Relaxed structures from a DFT study of N on O's site next to interstitial Li in ZnO (P63mc)

They can include metastable forms, forms that only their symmetry keeps from distorting, and reference structures, such as a clean host or a free molecule. Many lattices were held, and may come from another functional. Learned potentials proposed many of the starting structures, and made any amorphous part.

A supercell with the defect (1 Li, 1 N, 69 O and 70 Zn atoms, charge +1, net moment 1 μB), relaxed in HSE06:
141
Lattice="0 11.2078 -5.2115 8.0885 -8.4059 -5.2115 -8.0885 -8.4059 -5.2115" pbc="T T T"
Li 0.025 -5.593 -14.454
O 0 -9.376 -13.659
O -0.004 -3.821 -13.704
Zn 0 -1.91 -13.052
Zn 0.001 -7.574 -12.961
Zn -1.698 -4.621 -12.958
Zn 1.708 -4.619 -12.96
Zn -3.242 -1.855 -13.025
Zn 3.243 -1.861 -13.042
O -0.021 -12.972 -11.086
O 1.622 -10.26 -11.057
O -1.624 -10.249 -11.062
O 3.223 -7.454 -11.076
O -3.212 -7.447 -11.082
O -3.213 -1.888 -11.051
O 0.003 -1.89 -11.076
O 3.221 -1.885 -11.064
O -4.771 0.868 -11.081
O 1.604 0.918 -11.052
O 4.78 0.897 -11.085
O 0.005 -7.479 -11.024
O -1.614 -4.671 -11.021
O 1.624 -4.669 -11.025
O -1.601 0.922 -11.05
Zn -0.014 -14.806 -10.559
Zn -6.354 1.788 -10.549
Zn 6.361 1.808 -10.542
Zn -1.653 -12.101 -10.42
Zn 1.638 -12.121 -10.429
Zn 0.002 -9.358 -10.405
Zn -1.607 -6.539 -10.396
Zn 1.622 -6.54 -10.399
Zn -3.237 -3.736 -10.396
Zn 0.005 -3.731 -10.396
Zn 3.249 -3.733 -10.396
Zn -4.831 -0.981 -10.417
Zn 4.833 -0.964 -10.432
Zn -1.602 -0.943 -10.424
Zn 1.609 -0.946 -10.426
Zn -3.199 1.868 -10.422
Zn 0.003 1.865 -10.411
Zn 3.194 1.869 -10.42
O 1.608 -12.164 -8.454
O -3.212 -9.333 -8.459
O 3.215 -9.335 -8.459
O -6.455 -3.738 -8.46
O 6.453 -3.736 -8.467
O 4.862 -0.908 -8.454
O -6.545 1.902 -8.486
O 6.558 1.918 -8.505
O -4.831 4.679 -8.482
O -1.611 -12.159 -8.446
O 0.003 -9.344 -8.437
O -4.829 -6.535 -8.443
O -1.603 -6.529 -8.431
O 1.62 -6.53 -8.432
O 4.851 -6.542 -8.448
O -3.226 -3.721 -8.427
O 0.007 -3.722 -8.428
O 3.24 -3.72 -8.427
O -4.857 -0.917 -8.443
O -1.61 -0.928 -8.443
O 1.621 -0.927 -8.443
O -3.249 1.869 -8.446
O 0.006 1.864 -8.429
O 3.253 1.871 -8.44
O -1.607 4.675 -8.441
O 1.611 4.675 -8.44
O 4.828 4.682 -8.442
Zn -4.812 -10.286 -7.852
Zn 4.824 -10.28 -7.862
Zn -1.605 -10.286 -7.812
Zn 1.612 -10.291 -7.818
Zn -3.207 -7.477 -7.808
Zn 0.01 -7.478 -7.804
Zn 3.232 -7.475 -7.812
Zn -4.84 -4.658 -7.819
Zn -1.608 -4.661 -7.805
Zn 1.621 -4.662 -7.807
Zn 4.849 -4.676 -7.819
Zn -6.456 -1.881 -7.819
Zn 0.005 -1.855 -7.801
Zn 6.454 -1.881 -7.825
Zn -3.23 -1.847 -7.809
Zn 3.242 -1.847 -7.812
Zn -1.622 0.937 -7.812
Zn 1.628 0.935 -7.805
Zn -4.884 0.957 -7.841
Zn 4.896 0.964 -7.85
Zn -3.218 3.739 -7.83
Zn 0.001 3.734 -7.815
Zn 3.215 3.739 -7.814
Zn -1.614 6.545 -7.826
Zn 1.62 6.543 -7.822
O -3.244 3.736 -5.851
O -3.213 -7.474 -5.837
O 0.007 -7.478 -5.829
O 3.232 -7.476 -5.835
O 6.467 -7.483 -5.812
O -4.844 -4.657 -5.846
O -1.608 -4.664 -5.83
O 1.617 -4.666 -5.831
O 4.854 -4.673 -5.842
O -3.231 -1.852 -5.83
O 0.006 -1.855 -5.818
O 3.24 -1.854 -5.829
O -1.616 0.939 -5.827
O 1.626 0.939 -5.812
O 0 3.734 -5.831
O 3.243 3.74 -5.836
O -1.623 6.542 -5.845
O 1.619 6.542 -5.842
O -0.012 9.348 -5.805
N -6.526 -7.505 -5.724
Zn -4.853 -6.543 -5.267
Zn -1.603 -6.531 -5.209
Zn 1.616 -6.533 -5.209
Zn 4.84 -6.536 -5.208
Zn -3.227 -3.729 -5.225
Zn 0.005 -3.728 -5.204
Zn 3.236 -3.733 -5.226
Zn -4.854 -0.914 -5.226
Zn -1.616 -0.927 -5.197
Zn 1.623 -0.933 -5.2
Zn 4.857 -0.905 -5.226
Zn -3.243 1.87 -5.22
Zn -0.003 1.872 -5.211
Zn 3.258 1.875 -5.228
Zn -1.626 4.671 -5.234
Zn 1.62 4.672 -5.227
Zn -0.004 7.461 -5.215
O -3.233 -3.739 -3.246
O 0.005 -3.72 -3.223
O 3.236 -3.738 -3.248
O -1.621 -0.93 -3.207
O 1.631 -0.919 -3.189
O 0.01 1.875 -3.198
Zn 1.644 0.958 -2.687
Zn -0.003 -1.865 -2.591
Zn -1.628 0.939 -2.599
Zn -0.003 3.78 -2.645
